At the rev-vdW-DF2 level, the reaction SiH4* + I* → SiH3* + HI* on Si-terminated TaSi2(10-12) precovered with 6.5 I per nm² (1.53 nm² cell) (remark: the barrier may be far too high, as the path may not begin at the reactant's lowest pose; the surface itself rearranges; the search may have missed a lower arrangement of the layer) shows a TS Si···H distance (bond cleavage) of 1.77 Å, a forming H-I bond distance at the TS of 2.09 Å, an imaginary frequency of the transition state (magnitude, rigid slab) of 798 cm-1, a Bader charge on the adsorbate in the transition state (net) of -0.65 e and a ΔE_ZPE‡ for the forward reaction of -0.06 eV.